Calculated properties

RPBE run on cubic perovskite PbMoO3 (Pm-3m), compare: mixture finished: GGA-RPBE energy gap = 0.00 eV
RPBE run on CsRbHfWB2O9 (P21), compare: mixture finished: GGA-RPBE energy gap = 3.84 eV